First-principles data

Formula  Space group  Method  Net magnetic moment [μB/atom]
In$_{11}$YN$_{12}$  Cm  r²SCAN+rVV10  0.00